Q: What does DD-RSH-CAM give for CdZn4Te5 [P3m1, no. 156] (+1% isotropic strain within the (0001) plane)?
A: The computed bandgap is 2.18 eV.

Q: What does DFT-PBEsol give for HfAuAl [F-43m, no. 216]?
A: The polycrystalline shear modulus in the Voigt-Reuss-Hill approximation is 63.84 GPa, the Young's modulus (Voigt–Reuss–Hill average) is 165.6 GPa, the C11 is 202.8 GPa, the C12 is 102.9 GPa and the C44 is 75.22 GPa.